crystal  space group  method  minimum pitch between two waveguides at 1550 nm [nm]
AgCuCdSiSe₄  I4̄  MPB, on r2SCAN with the gap of HSE06  1431
GeSiB6  Imma  MPB, on r2SCAN with the gap of HSE06  1060
zinc blende Ge₀.₅Si₀.₅  F4̄3m  MPB, on r2SCAN with the gap of HSE06  991